Relaxed structures from a DFT study of HCO adsorbed on Ru(0001) precovered with 5.9 Cl per nm²

They can include metastable forms and reference structures, such as a clean host or a free molecule. Learned potentials proposed many of the starting structures, and made any amorphous part.

A slab (CCl6HORu64), relaxed in rev-vdW-DF2 with the first 32 atoms held:
73
Lattice="10.8425 0 0 -5.4212 9.3898 0 0 0 22.5" pbc="T T F"
Ru 0 1.565 6
Ru 2.711 1.565 6
Ru 5.421 1.565 6
Ru 8.132 1.565 6
Ru -1.355 3.912 6
Ru 1.355 3.912 6
Ru 4.066 3.912 6
Ru 6.777 3.912 6
Ru -2.711 6.26 6
Ru 0 6.26 6
Ru 2.711 6.26 6
Ru 5.421 6.26 6
Ru -4.066 8.607 6
Ru -1.355 8.607 6
Ru 1.355 8.607 6
Ru 4.066 8.607 6
Ru 1.355 0.783 8.138
Ru 4.066 0.783 8.138
Ru 6.777 0.783 8.138
Ru 9.487 0.783 8.138
Ru 0 3.13 8.138
Ru 2.711 3.13 8.138
Ru 5.421 3.13 8.138
Ru 8.132 3.13 8.138
Ru -1.355 5.477 8.138
Ru 1.355 5.477 8.138
Ru 4.066 5.477 8.138
Ru 6.777 5.477 8.138
Ru -2.711 7.825 8.138
Ru 0 7.825 8.138
Ru 2.711 7.825 8.138
Ru 5.421 7.825 8.138
Ru -0.001 1.56 10.267
Ru 2.715 1.555 10.277
Ru 5.419 1.554 10.262
Ru 8.149 1.556 10.26
Ru -1.354 3.905 10.264
Ru 1.359 3.896 10.268
Ru 4.065 3.912 10.258
Ru 6.782 3.911 10.259
Ru -2.704 6.263 10.276
Ru -0.016 6.281 10.288
Ru 2.722 6.264 10.271
Ru 5.423 6.253 10.266
Ru -4.046 8.608 10.271
Ru -1.35 8.595 10.282
Ru 1.357 8.597 10.268
Ru 4.069 8.608 10.274
Ru 1.323 0.812 12.336
Ru 4.058 0.788 12.324
Ru 6.798 0.811 12.302
Ru 9.523 0.781 12.335
Ru -0.015 3.143 12.31
Ru 2.742 3.143 12.326
Ru 5.435 3.124 12.302
Ru 8.111 3.113 12.309
Ru -1.346 5.433 12.329
Ru 4.053 5.437 12.326
Ru 1.342 5.466 12.289
Ru 6.775 5.475 12.315
Ru 2.694 7.826 12.322
Ru 5.428 7.795 12.302
Ru -2.729 7.783 12.45
Ru 0.035 7.829 12.48
C -1.381 8.338 13.995
O 4.019 0.214 14.297
Cl 6.818 2.362 14.259
Cl -0.193 4.608 14.302
Cl 6.691 6.899 14.284
Cl -0.017 0.776 14.386
Cl 3.385 4.307 14.373
Cl 1.569 7.75 14.415
H -1.382 7.654 14.869

A slab (CCl6HORu64), relaxed in rev-vdW-DF2 with the first 32 atoms held:
73
Lattice="10.8425 0 0 -5.4212 9.3898 0 0 0 22.5" pbc="T T F"
Ru 0 1.565 6
Ru 2.711 1.565 6
Ru 5.421 1.565 6
Ru 8.132 1.565 6
Ru -1.355 3.912 6
Ru 1.355 3.912 6
Ru 4.066 3.912 6
Ru 6.777 3.912 6
Ru -2.711 6.26 6
Ru 0 6.26 6
Ru 2.711 6.26 6
Ru 5.421 6.26 6
Ru -4.066 8.607 6
Ru -1.355 8.607 6
Ru 1.355 8.607 6
Ru 4.066 8.607 6
Ru 1.355 0.783 8.138
Ru 4.066 0.783 8.138
Ru 6.777 0.783 8.138
Ru 9.487 0.783 8.138
Ru 0 3.13 8.138
Ru 2.711 3.13 8.138
Ru 5.421 3.13 8.138
Ru 8.132 3.13 8.138
Ru -1.355 5.477 8.138
Ru 1.355 5.477 8.138
Ru 4.066 5.477 8.138
Ru 6.777 5.477 8.138
Ru -2.711 7.825 8.138
Ru 0 7.825 8.138
Ru 2.711 7.825 8.138
Ru 5.421 7.825 8.138
Ru -0.002 1.56 10.267
Ru 2.715 1.555 10.277
Ru 5.419 1.554 10.262
Ru 8.149 1.556 10.26
Ru -1.355 3.905 10.265
Ru 1.359 3.896 10.268
Ru 4.065 3.912 10.258
Ru 6.782 3.911 10.259
Ru -2.704 6.263 10.276
Ru -0.016 6.281 10.288
Ru 2.722 6.264 10.271
Ru 5.423 6.253 10.266
Ru -4.046 8.608 10.271
Ru -1.35 8.596 10.281
Ru 1.357 8.597 10.268
Ru 4.069 8.608 10.274
Ru 1.323 0.813 12.336
Ru 4.057 0.788 12.324
Ru 6.797 0.811 12.302
Ru 9.523 0.781 12.336
Ru -0.016 3.143 12.31
Ru 2.742 3.143 12.326
Ru 5.435 3.124 12.302
Ru 8.111 3.113 12.309
Ru -1.347 5.433 12.329
Ru 4.053 5.437 12.326
Ru 1.343 5.466 12.289
Ru 6.774 5.476 12.315
Ru 2.694 7.826 12.322
Ru 5.428 7.795 12.301
Ru -2.729 7.783 12.45
Ru 0.035 7.829 12.48
C -1.381 8.336 13.995
O 4.017 0.213 14.297
Cl 6.814 2.363 14.259
Cl -0.202 4.606 14.304
Cl 6.689 6.901 14.284
Cl -0.016 0.779 14.386
Cl 3.374 4.313 14.373
Cl 1.568 7.749 14.415
H -1.381 7.651 14.867

A slab (CCl6HORu64), relaxed in rev-vdW-DF2 with the first 32 atoms held:
73
Lattice="10.8425 0 0 -5.4212 9.3898 0 0 0 22.5" pbc="T T F"
Ru 0 1.565 6
Ru 2.711 1.565 6
Ru 5.421 1.565 6
Ru 8.132 1.565 6
Ru -1.355 3.912 6
Ru 1.355 3.912 6
Ru 4.066 3.912 6
Ru 6.777 3.912 6
Ru -2.711 6.26 6
Ru 0 6.26 6
Ru 2.711 6.26 6
Ru 5.421 6.26 6
Ru -4.066 8.607 6
Ru -1.355 8.607 6
Ru 1.355 8.607 6
Ru 4.066 8.607 6
Ru 1.355 0.783 8.138
Ru 4.066 0.783 8.138
Ru 6.777 0.783 8.138
Ru 9.487 0.783 8.138
Ru 0 3.13 8.138
Ru 2.711 3.13 8.138
Ru 5.421 3.13 8.138
Ru 8.132 3.13 8.138
Ru -1.355 5.477 8.138
Ru 1.355 5.477 8.138
Ru 4.066 5.477 8.138
Ru 6.777 5.477 8.138
Ru -2.711 7.825 8.138
Ru 0 7.825 8.138
Ru 2.711 7.825 8.138
Ru 5.421 7.825 8.138
Ru 0.009 6.267 10.241
Ru 0.008 1.558 10.262
Ru 2.714 1.567 10.279
Ru 5.427 1.562 10.269
Ru 8.144 1.563 10.268
Ru -1.356 3.914 10.266
Ru 1.364 3.905 10.263
Ru 4.064 3.911 10.275
Ru 6.779 3.909 10.279
Ru 5.42 6.244 10.277
Ru -2.71 6.261 10.264
Ru 2.714 6.266 10.274
Ru -4.051 8.611 10.277
Ru -1.343 8.598 10.274
Ru 1.348 8.602 10.26
Ru 4.058 8.615 10.269
Ru 1.332 0.795 12.332
Ru 4.06 0.758 12.334
Ru 6.814 0.807 12.32
Ru 9.529 0.806 12.331
Ru 0.009 3.144 12.309
Ru 2.719 3.134 12.326
Ru 5.402 3.141 12.339
Ru 8.118 3.107 12.32
Ru -1.332 5.483 12.313
Ru 1.325 5.492 12.313
Ru 6.807 5.495 12.332
Ru -2.719 7.784 12.33
Ru 2.71 7.823 12.325
Ru 5.394 7.819 12.294
Ru 4.045 5.479 12.351
Ru -0.019 7.866 12.406
C -0.415 8.571 14.233
Cl 3.947 3.616 14.338
Cl 0.03 4.771 14.272
Cl 3.914 7.175 14.306
O 4.34 0.241 14.394
Cl 0.054 0.975 14.378
Cl 7.238 2.119 14.353
Cl -3.432 6.66 14.385
H -0.081 8.055 15.163

A slab (CCl6HORu64), relaxed in rev-vdW-DF2 with the first 32 atoms held:
73
Lattice="10.8425 0 0 -5.4212 9.3898 0 0 0 22.5" pbc="T T F"
Ru 0 1.565 6
Ru 2.711 1.565 6
Ru 5.421 1.565 6
Ru 8.132 1.565 6
Ru -1.355 3.912 6
Ru 1.355 3.912 6
Ru 4.066 3.912 6
Ru 6.777 3.912 6
Ru -2.711 6.26 6
Ru 0 6.26 6
Ru 2.711 6.26 6
Ru 5.421 6.26 6
Ru -4.066 8.607 6
Ru -1.355 8.607 6
Ru 1.355 8.607 6
Ru 4.066 8.607 6
Ru 1.355 0.783 8.138
Ru 4.066 0.783 8.138
Ru 6.777 0.783 8.138
Ru 9.487 0.783 8.138
Ru 0 3.13 8.138
Ru 2.711 3.13 8.138
Ru 5.421 3.13 8.138
Ru 8.132 3.13 8.138
Ru -1.355 5.477 8.138
Ru 1.355 5.477 8.138
Ru 4.066 5.477 8.138
Ru 6.777 5.477 8.138
Ru -2.711 7.825 8.138
Ru 0 7.825 8.138
Ru 2.711 7.825 8.138
Ru 5.421 7.825 8.138
Ru -0.002 1.56 10.267
Ru 2.714 1.555 10.277
Ru 5.418 1.554 10.262
Ru 8.149 1.556 10.26
Ru -1.355 3.905 10.264
Ru 1.359 3.896 10.268
Ru 4.065 3.912 10.258
Ru 6.782 3.911 10.258
Ru -2.704 6.263 10.276
Ru -0.016 6.281 10.289
Ru 2.722 6.264 10.272
Ru 5.423 6.253 10.266
Ru -4.047 8.608 10.271
Ru -1.35 8.595 10.281
Ru 1.357 8.597 10.268
Ru 4.069 8.608 10.274
Ru 1.322 0.813 12.336
Ru 4.057 0.788 12.324
Ru 6.797 0.812 12.302
Ru 9.522 0.781 12.336
Ru -0.017 3.144 12.311
Ru 2.741 3.144 12.326
Ru 5.436 3.124 12.302
Ru 8.11 3.113 12.309
Ru -1.348 5.432 12.329
Ru 4.052 5.436 12.326
Ru 1.344 5.466 12.29
Ru 6.774 5.474 12.315
Ru 2.694 7.826 12.322
Ru 5.428 7.795 12.302
Ru -2.73 7.783 12.45
Ru 0.035 7.829 12.478
C -1.382 8.336 13.994
O 4.02 0.211 14.298
Cl 6.809 2.36 14.259
Cl -0.217 4.601 14.307
Cl 6.691 6.897 14.284
Cl -0.018 0.771 14.386
Cl 3.359 4.323 14.372
Cl 1.568 7.74 14.414
H -1.38 7.649 14.865
